Computed values

A P–H defect pair (P_{Si}–Hᵢ) in sinoite (Si₂N₂O) (charge 0, C1 symmetry, atom: the defect's P, with 1 H, 1 O and 3 N as neighbours) was studied in r2SCAN, where its on-site force constant (stiffest axis, with all other atoms held) equals 49.3 eV/Å², its on-site force constant (middle axis, with all other atoms held) equals 41.1 eV/Å² and its on-site force constant (softest axis, with all other atoms held) equals 35.4 eV/Å².
Within r2SCAN, charge-compensated Mg-doped tetragonal Hf₀.₅Zr₀.₅O₂ (P42/nmc) with Mg on 3.12% of cation sites and vacancies on 1.56% of O sites (clamped to the polar phase's (111) plane at 0% biaxial strain, in its own lowest orientation, one quasi-random Zr16Hf15MgO63 cell) (remark: the same calculation in r2SCAN+rVV10 missed its lab check) is found to have an energy relative to the polar Pca21 film of 41.2 meV per formula unit.
Within RPBE//rev-vdW-DF2, RuOF(ads) → RuO(ads) + F(ads) on Ru(0001) at a Zn precoverage of 13.8 nm⁻² (1.02 nm² cell) is found to have an activation barrier from the adsorbed reactant of 0.12 eV and an energy of the transition state less that on the clean surface, both relative to the gas of -1.31 eV.
Si-N bond breaking by acid hydrolysis (H₃O⁺, aqueous) in the Si(NH₂)₃-NHCH₃ cluster model of SiCN (3 further explicit waters, etchant at 1 mol/L, associative path) was studied in PBE0-D3(BJ)/SMD//B3LYP-D4 (remark: this method missed its lab check; probably overstates the barrier, as another protonated group would leave first; ωB97M-V's Si-N barriers are far below those from measured etch rates), where its Gibbs energy barrier at 25 °C (largest rise from the reactants or any minimum reached first) equals 40.6 kJ/mol and its log10 of the Eyring rate per bond in s⁻¹ (25 °C, 1 mol/L of etchant) equals 5.7.
Within r²SCAN+rVV10, AlMe2Cl adsorbed on bare anatase TiO2(101) (coverage 0.86 per nm², intact) (remark: not checked against measurements; counts from the monomer, though the vapour can be largely dimers) is found to have an adsorption energy (negative if bound) of -2.13 eV.
Within r²SCAN on r²SCAN+rVV10 geometries, a dopant–vacancy pair (Y on the Hf site, O vacancy) at the head-to-tail 90° (011) domain wall in the Pca21 phase of HfO₂ (a twin that exchanges b and c, by the operation (a,c,b), charge +1, defect at (0.5, 0, 0.5) and (0.25, -0.25, 0.75) of the non-polar parent's cell, 3-fold O site, one defect per 74 Å² of wall) (remark: not checked against measurements; the periodic cell distorts the wall's potential step; uncorrected for its images' field, which can attract the wall) is found to have a size of its energy difference between the two domains of 0.078 eV.
Y-doped wurtzite Al₀.₇₅Sc₀.₂₅N with Y on 4.17% of cation sites (stress-free, one quasi-random Al34Sc12Y2N48 cell, lowest unconstrained path found for polarization reversal in 48 formula units) was studied in PBEsol (remark: not checked against measurements), where its switching barrier equals 67.1 meV per formula unit.
Within rev-vdW-DF2, the dissociation of adsorbed TaNF into adsorbed TaF and adsorbed N on the N-terminated (101̄1) surface of ε-TaN (remark: this method missed its lab check; the saddle has no imaginary mode on a rigid slab) is found to have an activation barrier from the adsorbed reactant of 1.37 eV.
A vacancy–H defect pair (V_{Ga}–Hᵢ) in β-Ga₂O₃ (charge -2, at a 4-fold site of Ga, 4-fold site of Ga and a 4-fold site of Ga, C1 symmetry, local vibrational mode: the highest of 2, mainly a stretch of O-H) was studied in r2SCAN, where its anharmonic fundamental wavenumber (along this mode alone) equals 3436 cm-1, its anharmonic first-overtone wavenumber equals 6679 cm-1, its anharmonic fundamental wavenumber (with D in place of H) equals 2538 cm-1, its anharmonic H/D wavenumber ratio equals 1.354 and its anharmonic change of the wavenumber (from the harmonic one) equals -5.1 %.
Within ωB97X-D3(BJ), the gas-phase protolysis WOCl4 + (CH3)3CNH2 → WO((CH3)3CNH)Cl3 + HCl is found to have a W-Cl distance (reacting bond in the first reactant) of 2.28 Å, a W-Cl Mayer bond order (reacting bond in the first reactant) of 1.10, a Hirshfeld charge on the W in the first reactant of 0.69 e, a H-N distance (reacting bond in the second reactant) of 1.02 Å and a H-N Mayer bond order (reacting bond in the second reactant) of 0.99.
the aqueous cleavage of the Hf-O bond of Hf(OH)3-OTi(OH)3 (a cluster model of doped or mixed HfO2) by OH⁻ (3 further explicit waters, etchant at 1 mol/L, hydrolysis) was studied in ωB97M-V/C-PCM//B3LYP-D4 (remark: this method missed its lab check; includes the metal's uptake of water; the metal may hold too few waters; forms with a further bridge, which can be much lower, were left out), where its Gibbs energy of the reactant complex relative to the separated reactants (25 °C) equals -136.8 kJ/mol, its Gibbs energy of the transition state relative to the separated reactants (Hf-O breaks, 25 °C) equals -52.6 kJ/mol and its Gibbs energy of the product complex relative to the separated reactants (25 °C) equals -91.2 kJ/mol.
Within HSE06 on r²SCAN geometries, the threading edge (a-type) dislocation in AlN (P63mc) (Burgers vector 1/3⟨11-20⟩, line along [0001], glide plane (1-100), core structure: 4 ring, dipole array with cores 18 Å apart) (remark: this method missed its lab check) is found to have a highest filled level above the bulk valence band (with a bulk gap of 5.59 eV) of 0.50 eV and a lowest empty level above the bulk valence band (with a bulk gap of 5.59 eV) of 4.82 eV.